Computed values

Crystal & Space group & Case & Theory & Remark & Result \\
\hline
In$_2$Ga$_2$Al$_3$As$_7$ & R3m & - & DFT-r2SCAN & - & volume 24.4 Å³/atom \\
Zn$_2$SiS$_4$ & Fd$\bar{3}$m & - & BEEF-vdW & - & formation energy -0.54 eV/atom \\
KAgF$_6$ & R$\bar{3}$m & external pressure of 1.5 GPa & DFT-r2SCAN & without LO-TO splitting & highest zone-center phonon 635 cm-1 \\
ZrPtAg$_2$ & Cmcm & - & SOGGA & - & volume 17.2 Å³/atom \\